First-principles data

r²SCAN on r²SCAN+rVV10 geometries predicts that a Cl atom (bonded to Mo, and to Hf of the surface; Cl-Mo 2.69 Å, Cl-surface Hf 2.54 Å) of intact adsorbed MoOCl4 on clean m-HfO$_{2}$($\bar{1}$11) (coverage = 0.76/nm2) has a Cl Bader charge (ground state) of -0.66 e, a QTAIM charge of Cl in the presence of the core hole, including the hole's charge of 0.03 e and a screening electrons gained by the adsorbate with the core hole (Bader count, which overstates charge transfer) of 0.19.
PBEsol predicts that the band of the Si-Cl stretch of Cl bonded to Si (one mode per cell) at the reacting site after the step O-SiMe3* + SiH2Cl2 → O-SiH2Cl* + SiMe3Cl (earlier: SiMe3(NMe2) binds at O-H and loses NMe2 as HNMe2) on α-cristobalite SiO2(101) with 4.9 single silanols per nm² (1.6 nm² cell) (remark: the product may have lower forms) has an average bond length for the stretching mode of 2.068 Å.